Calculated properties

r2SCAN molecular dynamics run on S-substituted reconstructed clean monoclinic HfO2(001), with 2.8 S per nm² on O sites, recoil ejection of HfS from the surface, kick along the outward normal to the group HfS as a whole with ligands that it shared with its neighbours, which has 4 Hf-O, 1 Hf-S and 1 S-Hf bonds to the surface and whose Hf lies 1.16 Å below the highest atom, 1.06 nm² cell at 0 K, one trajectory after a recoil of 18.43 eV, the departing fragment being the kicked atoms with any ligands that hung on them, less any that have broken away finished: normal-component kinetic energy of the leaving fragment at 128.03 fs = 3.05 eV, normal-component kinetic energy of the leaving fragment at 161.03 fs = 2.00 eV, normal-component kinetic energy of the leaving fragment at 201.88 fs = 1.34 eV, normal-component kinetic energy of the leaving fragment at 247.37 fs = 1.16 eV
r2SCAN molecular dynamics run on Si(100)-(2×1), with one H on each dimer atom, then modified (H replaced by I: 3.4 per nm²), recoil ejection of SiI from the surface, kick along the outward normal to the group SiI as a whole, which has 3 Si-Si bonds to the surface and whose Si lies 2.27 Å below the highest atom, 1.18 nm² cell at 0 K, one trajectory after a recoil of 31.27 eV, the departing fragment being the kicked atoms with any ligands that hung on them, less any that have broken away finished: normal-component kinetic energy of the leaving fragment at 62.62 fs = 21.84 eV, normal-component kinetic energy of the leaving fragment at 72.15 fs = 21.12 eV, normal-component kinetic energy of the leaving fragment at 140.83 fs = 0.59 eV
r2SCAN molecular dynamics run on AlN(0001) terminated by NH2 on 75 % and NH3 on 25 % of the top-layer Al atoms, recoil ejection of Al(NH3) from the surface, kick along the outward normal to the group Al(NH3) as a whole, which has 3 Al-N bonds to the surface and whose Al lies 2.54 Å below the highest atom, 1.00 nm² cell at 0 K, one trajectory after a recoil of 23.66 eV, the departing fragment being the kicked atoms with any ligands that hung on them, less any that have broken away finished: normal-component kinetic energy of the leaving fragment at 5.31 fs = 22.05 eV, normal-component kinetic energy of the leaving fragment at 10.67 fs = 18.77 eV, normal-component kinetic energy of the leaving fragment at 15.98 fs = 15.71 eV, normal-component kinetic energy of the leaving fragment at 22.75 fs = 12.74 eV, normal-component kinetic energy of the leaving fragment at 30.12 fs = 11.09 eV, normal-component kinetic energy of the leaving fragment at 37.37 fs = 10.10 eV
r2SCAN molecular dynamics run on OH-terminated a-InGaZnO4, reconstructed, with 6.9 F/nm² substituted for OH, recoil ejection of GaF from the surface, kick along the outward normal to the group GaF as a whole with ligands that it shared with its neighbours, which has 3 Ga-O, 1 Ga-F and 1 F-In bonds to the surface and whose Ga lies 1.70 Å below the highest atom, 1.16 nm² cell at 0 K, one trajectory after a recoil of 14.17 eV, the departing fragment being the kicked atoms with any ligands that hung on them, less any that have broken away (remark: a learned potential made the glass) finished: normal-component kinetic energy of the leaving fragment at 9.58 fs = 12.12 eV, normal-component kinetic energy of the leaving fragment at 20.52 fs = 9.08 eV, normal-component kinetic energy of the leaving fragment at 32.73 fs = 7.12 eV, normal-component kinetic energy of the leaving fragment at 46.6 fs = 5.74 eV, normal-component kinetic energy of the leaving fragment at 61.71 fs = 4.92 eV, normal-component kinetic energy of the leaving fragment at 78.16 fs = 3.69 eV
r2SCAN molecular dynamics run on initially clean Mo(110) with 1.2 S atoms added per nm², recoil ejection of MoS from the surface, kick along the outward normal to the group MoS as a whole with ligands that it shared with its neighbours, which has 10 Mo-Mo and 3 S-Mo bonds to the surface and whose Mo lies 1.66 Å below the highest atom, 0.84 nm² cell at 0 K, one trajectory after a recoil of 10.77 eV, the departing fragment being the kicked atoms with any ligands that hung on them, less any that have broken away finished: normal-component kinetic energy of the leaving fragment at 14.31 fs = 8.92 eV, normal-component kinetic energy of the leaving fragment at 28.76 fs = 6.41 eV, normal-component kinetic energy of the leaving fragment at 47.12 fs = 4.17 eV, normal-component kinetic energy of the leaving fragment at 69.28 fs = 2.51 eV, normal-component kinetic energy of the leaving fragment at 101.69 fs = 0.65 eV, normal-component kinetic energy of the leaving fragment at 169.54 fs = 0.74 eV
r2SCAN molecular dynamics run on initially bare monoclinic ZrO2(-111), then modified (O replaced by 2 F: 10.5 per nm²), recoil ejection of ZrF from the surface, kick along the outward normal to the group ZrF as a whole with ligands that it shared with its neighbours, which has 3 Zr-O, 4 Zr-F and 1 F-Zr bonds to the surface and whose Zr lies 4.33 Å below the highest atom, 1.33 nm² cell at 0 K, one trajectory after a recoil of 19.78 eV, the departing fragment being the kicked atoms with any ligands that hung on them, less any that have broken away (remark: may be off, as the trajectory didn't conserve energy well) finished: normal-component kinetic energy of the leaving fragment at 278.82 fs = 0.84 eV
r2SCAN molecular dynamics run on β-Si3N4(10-10) (bare, then 2 N exchanged for 3 O, 6.0/nm²), recoil ejection of SiO3 from the surface, kick along the outward normal to the group SiO3 as a whole with ligands that it shared with its neighbours, which has 1 Si-O and 3 O-Si bonds to the surface and whose Si lies 2.42 Å below the highest atom, 1.32 nm² cell at 0 K, one trajectory after a recoil of 29.67 eV, the departing fragment being the kicked atoms with any ligands that hung on them, less any that have broken away finished: normal-component kinetic energy of the leaving fragment at 6.35 fs = 25.30 eV, normal-component kinetic energy of the leaving fragment at 13.17 fs = 19.37 eV, normal-component kinetic energy of the leaving fragment at 20.13 fs = 14.78 eV, normal-component kinetic energy of the leaving fragment at 29.11 fs = 10.78 eV, normal-component kinetic energy of the leaving fragment at 39.53 fs = 7.26 eV, normal-component kinetic energy of the leaving fragment at 53.08 fs = 3.64 eV
r2SCAN molecular dynamics run on monolayer of MoS2, then modified (S replaced by 2 O: 2.9 per nm²), recoil ejection of MoO from the surface, kick along the outward normal to the group MoO as a whole, which has 1 Mo-S and 3 Mo-O bonds to the surface and whose Mo lies 1.53 Å below the highest atom, 1.40 nm² cell at 0 K, one trajectory after a recoil of 9.188 eV, the departing fragment being the kicked atoms with any ligands that hung on them, less any that have broken away finished: normal-component kinetic energy of the leaving fragment at 14.53 fs = 7.50 eV, normal-component kinetic energy of the leaving fragment at 29.45 fs = 5.68 eV, normal-component kinetic energy of the leaving fragment at 46.9 fs = 3.82 eV, normal-component kinetic energy of the leaving fragment at 67.9 fs = 2.84 eV, normal-component kinetic energy of the leaving fragment at 91.9 fs = 2.29 eV, normal-component kinetic energy of the leaving fragment at 118.9 fs = 1.73 eV